We ran r2SCAN on Al3 Au1 Fe2 [P4/mmm] and found that its hyperbolic window width is 0.00 eV and its mean interband ε″ (800–2500 nm) is 35. We ran r2SCAN shifted to the HSE06 gap on B3 H12 Li2 Rb1 [P6_222] and found that its lowest photon energy with direct absorption coefficient α_dir ≥ 1 μm⁻¹ is 7.96 eV, its calculated E_onset − Eg is 0.32 eV, its lowest photon energy with direct absorption coefficient α_dir ≥ 10 μm⁻¹ is 8.32 eV, its direct optical absorption coefficient α at λ = 589 nm is 0.00 per μm and its theoretical maximum power conversion efficiency of a 0.5 μm thick solar cell from direct absorption is 0.0 %. We ran r2SCAN on Cu1 Er2 Ge6 [Amm2] and found that its minimum copper–germanium bond distance d_min is 2.30 Å, its NN Ge–Ge separation is 2.46 Å and its minimum erbium–germanium bond distance d_min is 2.95 Å. We ran r2SCAN on Al1 Ga1 Ta1 Zn1 [I-4m2] and found that its product of resistivity and electron mean free path along the least favourable axis is 16.3 ×10⁻¹⁶ Ω m². When SrRhPt2Ga4 [R-3m] is calculated with r2SCAN, the R(450 nm) is 43 %, the R(550 nm) is 52 %, the R(633 nm) is 56 % and the R(650 nm) is 56 %. When Ca1 Ge2 Ru2 [I4/mmm] is calculated with r2SCAN, the average volume per atom is 18.1 Å³/atom. When Bi2 S4 Sn1 [C2/m] is calculated with r2SCAN+rVV10 shifted to the HSE06 gap, the index of refraction for b-polarized light (589 nm) is 4.64, the 589 nm index of refraction with vibration direction nearly normal to (001) is 3.75 and the index of refraction at 3° to the a-axis for a wavelength of 589 nm is 4.83. When Cl12 Ge1 Rb4 Rh1 [P4/mmm] is calculated with r2SCAN+rVV10, the DOS effective mass md* of the conduction band is 6.3 mₑ, the NC (300 K) is 4e+20 cm^-3, the energy of the next same-spin conduction band above the lowest conduction band is 1.60 eV, the valence-band density-of-states effective mass is 23 mₑ, the VB effective density of states at 300 K is 2.8e+21 cm^-3 and the VB1–VB2 splitting in the spin channel of the VBM is 0.00 eV. We ran r2SCAN on Pd3 Ti2 Zn1 [P4mm] and found that its product of resistivity and electron mean free path along the least favourable axis is 30.9 ×10⁻¹⁶ Ω m². We ran r2SCAN on Am2 Cl1 O2 [P-3m1] and found that its magnetic moment per atom is 2.60 μB per atom. We ran r2SCAN on Li8PuO6 [R-3] and found that its electron band mass is 7.70 mₑ. When Ga1 I1 Sb1 [C2/m] is calculated with r2SCAN+rVV10, the valence-band density-of-states effective mass is 0.36 mₑ, the VB effective density of states at 300 K is 5.5e+18 cm^-3 and the energy separation ΔE to the next valence band is 1.25 eV. We ran r2SCAN+U on Nb1 Ni1 O6 Pt1 [P4_2nm] and found that its ΔEf is -1.64 eV atom⁻¹. When S3 Sb1 Sc6 Se2 [C2/m] is calculated with r2SCAN, the free-carrier plasma frequency is 3.25 eV, the RMS Fermi velocity is 4.38 ×10⁵ m/s, the ρ·λ is 22.0 ×10⁻¹⁶ Ω m², the minimum plasma energy ħω_p is 2.49 eV, the plasma frequency along the direction where it is highest is 3.68 eV and the ρλ product along the best axis is 18.1 ×10⁻¹⁶ Ω m². When Ag1 Cl3 Li2 [Fdd2] is calculated with r2SCAN shifted to the HSE06 gap, the long-wavelength refractive index is 1.68, the electronic dielectric constant is 2.81, the index of refraction n for 589 nm light is 1.70, the birefringence in the long-wavelength limit is 0.006, the birefringence at 589 nm is 0.007 and the Abbe number is 42. When Mn1 O6 Os1 Tl2 [Fm-3m] is calculated with r2SCAN+U, the calculated bandgap is 0.00 eV. When C20H6F8N6O6 [P-1] is calculated with r2SCAN+rVV10 shifted to the HSE06 gap, the long-wavelength refractive index is 1.71, the electronic dielectric constant is 2.92, the index of refraction n for 589 nm light is 1.74, the birefringence in the long-wavelength limit is 0.293, the birefringence at 589 nm is 0.320 and the Abbe number is 29. We ran r2SCAN on orthorhombic SrCeO3 and found that its mh* along c is 3.1 mₑ, its effective hole mass parallel to b is 3.4 mₑ and its effective hole mass parallel to a is 3.6 mₑ. When tetragonal AgGaS2 is calculated with r2SCAN, the bulk/shear modulus ratio is 3.38, the longitudinal speed of sound is 4.52 km s⁻¹, the transverse acoustic velocity is 2.08 km s⁻¹, the average speed of sound is 2.35 km s⁻¹, the Debye temperature TD is 251 K and the κph,min is 0.62 W/m-K. Experiment gives AgGaS2 (I-42d) a Debye temperature of 255 K (T → 0 K). We ran r2SCAN+rVV10 on Se3 Sr1 [Pc] and found that its energy separation ΔE to the next valence band is 0.50 eV. When Cu2 Np1 Rb2 Te4 [C2/m] is calculated with r2SCAN+rVV10, the average Bader charge of Rb is 0.78 e, the average Bader charge of Cu is 0.22 e, the average Bader charge of Np is 1.68 e and the average Bader charge of Te is -0.91 e. We ran r2SCAN+rVV10 on Rb3GaBi2 [Ibam] and found that its electron band mass is 0.09 mₑ. When Cu2 La1 Mg1 [Pmmn] is calculated with r2SCAN, the volume-normalized absorption cross section of a small nanosphere in water (400–700 nm) is 25 μm²/μm³ and the volume-normalized absorption cross section of a small nanosphere in water (700–1350 nm) is 5.7 μm²/μm³. When F9 O3 V4 [P1] is calculated with r2SCAN+U shifted to the HSE06 gap, the long-wavelength refractive index is 1.92, the electronic dielectric constant is 3.69, the index of refraction n for 589 nm light is 2.07, the birefringence in the long-wavelength limit is 0.300, the birefringence at 589 nm is 0.435 and the lowest photon energy with direct absorption coefficient α_dir ≥ 1 μm⁻¹ is 2.79 eV. When Fe1 Pd2 Pt1 [P4/mmm] is calculated with r2SCAN, the density of states at the Fermi level with spin-orbit coupling is 0.63 per eV per atom. When Ag4 Ba1 Sn6 [P-6m2] is calculated with r2SCAN, the average volume per atom is 25.2 Å³/atom. We ran r2SCAN on Sr1 Y1 Zn4 [P6/mmm] and found that its unscreened Drude ħω_p is 3.97 eV, its smallest principal Drude plasma energy ħω_p is 2.78 eV, its ħω of the lowest plasmon is 11.88 eV, its plasmonic quality factor −ε1/ε2 at 633 nm is 0.34, its solar absorptance αs (opaque) is 43 % and its visible light transmittance of a 10 nm film is 37 %. When Pt1 Zr4 [I4/m] is calculated with r2SCAN, the free-carrier plasma frequency is 3.90 eV, the RMS Fermi velocity is 3.76 ×10⁵ m/s, the ρ·λ is 12.8 ×10⁻¹⁶ Ω m², the minimum plasma energy ħω_p is 3.50 eV, the plasma frequency along the direction where it is highest is 4.58 eV and the ρλ product along the best axis is 9.21 ×10⁻¹⁶ Ω m². We ran r2SCAN+rVV10 on As4 Au2 Sr1 [Fddd] and found that its Sr 4d partial density of states at the Fermi level per eV per Sr atom is 0.006, its Au 5d partial density of states at the Fermi level per eV per Au atom is 0.001, its As 4s partial density of states at the Fermi level per eV per As atom is 0.001 and its As 4p partial density of states at the Fermi level per eV per As atom is 0.036. We ran r2SCAN+U on Cl6 Hg1 Pu1 Tl1 [P-31c] and found that its distance to the convex hull is 54 meV per atom and its theoretical density is 4.83 g/cm^3. We ran r2SCAN+rVV10 shifted to the HSE06 gap on CsSr2Br5 [Immm] and found that its lowest photon energy with direct absorption coefficient α_dir ≥ 1 μm⁻¹ is 5.41 eV, its calculated E_onset − Eg is 0.26 eV, its lowest photon energy with direct absorption coefficient α_dir ≥ 10 μm⁻¹ is 6.42 eV, its direct optical absorption coefficient α at λ = 589 nm is 0.00 per μm and its theoretical maximum power conversion efficiency of a 0.5 μm thick solar cell from direct absorption is 0.0 %. When Br1 N3 Nd6 S4 [Pnma] is calculated with r2SCAN, the number of 5d electrons per neodymium atom in filled states is 1.7, the occupied Nd 5d band centre relative to the VBM is -2.41 eV, the number of 2p electrons per nitrogen atom in filled states is 4.0, the occupied N 2p band centre relative to the VBM is -1.15 eV, the number of 3p electrons per sulfur atom in filled states is 4.7 and the occupied S 3p band centre relative to the VBM is -2.29 eV.